DFT results

1. AgLiCdSiSe3S (P1): GW (G₀W₀@r²SCAN) optical transition energy (median) 6.750 eV
2. magnesium lanthanum palladium germanide MgLaPd2Ge2, (10-10)-oriented film, roughly 8 angstroms thick, using the ordered phase's crystallographic axes, outermost palladium atoms replaced by silver: HISS+SOC (remark: doubtful) D(E) averaged from about 0.2 eV below to about 0.2 eV above EF 0.504 states/eV per atom